Q: What does r2SCAN ΔSCF on r2SCAN+rVV10 geometries give for a surface Rh atom (bonded to 9 Rh, and to 2 C of the adsorbate; 0.2 Å above the adsorbate-free surface's top heavy atom) beside intact adsorbed dicobalt hexacarbonyl tert-butylacetylene on clean Rh(111) (coverage 1.01 per nm²) (remark: its lab check passed, but had no case like this; at best metastable, as a reacted form is lower)?
A: The Rh 3d5/2 binding energy (referenced to the Fermi level, calibrated to one measured line) is 307.14 eV, the Rh 3d5/2 chemical shift referenced to the substrate's own Rh 3d5/2 line is -0.08 eV, the initial-state contribution to the Rh 3d5/2 core-level shift relative to the substrate peak is -0.25 eV and the screening component of the substrate-referenced rhodium 3d5/2 binding-energy shift is 0.17 eV.